| formula | symmetry | case | functional | remark | result |
|---|---|---|---|---|---|
| orthorhombic Ta2Nb2W5 | Immm | - | optB88-vdW | doubtful: it includes the strain energy of another functional's geometry | energy of mixing from Nb4W5 and Ta4W5 in the I4/mmm structure -1.411 meV/atom |
| Zr2Cu2Si2AsP | P4mm | Mn substituting for Cu, 1 in 8 | r²SCAN | - | density of states within about 0.4 eV of the Fermi level 0.214 states/eV per atom; spin polarisation near the Fermi level -22.15 %; net spin moment of the cell 3.331 μB; largest spin moment on one atom 3.068 μB |
| monoclinic HgZn2SSe2(010) surface | Cm | 6.0-Å-thick slab | r²SCAN | - | surface energy 0.38 J/m² |
| hexagonal RaPdO3 | P6_3mc | neutral O vacancy (VO), vs. pure elements, 30 atoms/cell | PBEsol | - | defect formation energy 2.13 eV |
| tetragonal Ir5Ge7 | I4mm | Ru replacing Ir (RuIr) (5-fold site), site fraction 1/15 | LDA | - | density of states within about 0.4 eV of the Fermi level 0.410 states/eV per atom |
| monoclinic ordered Sr0.5Ca0.5PbTe2 | P2/m | Bi replacing Pb (BiPb) (site 1 of 2), site fraction 1/8 | PBEsol | doubtful | net spin moment of the cell 0.161 μB; largest spin moment on one atom 0.054 μB |
| tetragonal Zr4FeCu3(110) surface | P4/mmm | 9.0-Å-thick slab | PBEsol | - | work function 3.89 eV |
| ScPd2AgGa2 | P-3m1 | neutral Pd-on-Ag antisite, 36-atom cell | mBEEF | - | density of states within about 0.4 eV of the Fermi level 0.408 states/eV per atom |
| NiAu4Ag | P4/mmm | - | PBEsol | - | density of states within about 0.4 eV of the Fermi level 0.686 states/eV per atom |
| rhombohedral Cu2Sb3 | R-3c | - | LDA | - | density of states within about 0.2 eV of the Fermi level 0.348 states/eV per atom |
| rhombohedral Y4Ir2Pd(10-11) surface | R-3m | 12.3-Å-thick slab | PET-OMat-S (machine-learned potential) | - | surface energy 1.10 J/m² |
| tetragonal Cs2KMoBr4Cl2 | I4/mmm | - | DD-r²SCANH | - | net moment 0.30 μB per atom |